PET-OMat-S (machine-learned potential) gives NbCo2Pt (P4/mmm) (uniaxial [110] strain of -2%) an atomic volume of 13.3 Å^3/atom.

PBEsol predicts that HfPbO4 (P-4m2) (at a pressure of 5 GPa) has an a-axis lattice constant of 3.602 Å, a lattice parameter c of 5.361 Å, a ρ of 10.73 g/cc and a mean distance to the closest neighbouring atom of 2.080 Å.

optB88-vdW predicts that nickel(III) phosphate (P3_121) has an atomic volume of 12.2 Å^3/atom.

PBEsol predicts that BaSrHfZrO6 (R-3m) (remark: doubtful) has a harmonic mean of the directional hole effective masses of 1.189 m0.

GFN1-xTB (tight binding) gives AgCuHgI4 (P222) ((100) plane strained biaxially by +2.4%, remaining dimensions unchanged) a strain energy per atom of 4.844 meV per atom and a mean in-plane normal stress in the tension-positive convention of 0.855 GPa.

HSE06 predicts that Ga4PAsSb2 (P3m1) (using the In4PAsSb2 cell parameters) (remark: doubtful: the step to a band edge, which was taken from another method's bands, may not hold here) has a calculated bandgap of 0.00 eV.

MACE-MPA-0 (machine-learned potential) predicts that TlGaSeTe (P4mm) has a lowest optical-branch frequency at the BZ center (negative for an imaginary mode) of -52.66 1/cm.

WC gives rhombohedral BFO (R3c) an electron effective mass m* of 3.40 m0.

PBE+D3(BJ) gives InSbSe2Te (R3m) a lowest optical-branch frequency at the BZ center (negative for an imaginary mode) of 44.53 1/cm.

PBE predicts that Sn7Si5 (P3m1) ((0001) plane strained biaxially by -3%, remaining dimensions unchanged) has a density of electronic states g(E) within roughly 0.4 eV on either side of the Fermi level of 0.157 states/eV per atom and a mean in-plane normal stress in the tension-positive convention of -3.824 GPa.

PBE gives Hf2Zr3Ti2N7 (C2/m) (remark: doubtful: it includes the strain energy of another functional's geometry) a formation enthalpy of -1.79 eV atom⁻¹.

PBE predicts that Al4SbAs2P (P-42m) has an atomic volume of 24.4 Å^3/atom.

PBEsol gives RbSbP2 (Fd-3m) an atomic volume of 47.9 Å^3/atom.

PBEsol predicts that PbCdSSe (R3m) (+3% biaxial strain in the (11-20) plane) has an a-axis lattice constant of 4.140 Å, a lattice parameter c of 20.52 Å, a ρ of 7.260 g/cc, a mean distance to the closest neighbouring atom of 2.808 Å, a minimum distance from Se to its nearest neighbors of 2.838 Å and a largest Se–ligand distance in the first coordination shell of 3.022 Å.

PET-OMAD-S (machine-learned potential) predicts that tantalum digermanide (Fddd) has a formation enthalpy of -0.31 eV atom⁻¹.

r2SCAN gives dipotassium sodium hexafluoroaluminate (Fm-3m) ((111) plane strained biaxially by +2%, remaining dimensions unchanged) a strain energy per atom of 3.966 meV per atom and a mean in-plane normal stress in the tension-positive convention of 2.287 GPa.

WC gives NbOSe (Cmmm) a formation enthalpy of -1.58 eV atom⁻¹.

PBEsol gives NiHg (Pm-3m) (remark: without LO-TO splitting) a highest optical phonon frequency at Γ of 185 1/cm.

r2SCAN predicts that chromium disulfide (P-3m1) has a magnetic moment per atom of 0.71 Bohr magnetons per atom.

r2SCAN predicts that K5PS4Cl2 (Amm2) (remark: doubtful) has a harmonic mean of the directional hole effective masses of 2.676 m0.

TPSS predicts that LuH3O3 (P6_3) (+3% equibiaxial strain in (11-20)) (remark: doubtful: the cell may not be fully relaxed) has a harmonic mean of the directional hole effective masses of 1.023 m0, a strain energy per atom of -1.793 meV per atom and a mean in-plane normal stress in the tension-positive convention of 5.667 GPa.

LDA (VWN) gives fcc titanium a density of electronic states g(E) within roughly 0.2 eV on either side of the Fermi level of 1.658 states/eV per atom and an average Fermi velocity of 3.608 10⁵ m/s.

r2SCAN+rVV10 predicts that V3MoO6 (R3) (remark: doubtful: it includes the strain energy of another functional's geometry) has a formation enthalpy of -2.47 eV atom⁻¹.

PBEsol predicts that ordered Nb0.5Ta0.5N (P-3m1) (using the HfTaN2 cell parameters) has a density of electronic states g(E) within roughly 0.2 eV on either side of the Fermi level of 0.362 states/eV per atom, an average Fermi velocity of 3.879 10⁵ m/s, a ħω_p (directional average) of 4.437 eV, an unscreened plasma energy in the basal plane of 4.696 eV, a Drude plasma energy ħω_p along the c axis of 3.868 eV and an orientation-averaged ρλ product of 14.07 10⁻¹⁶ Ω m².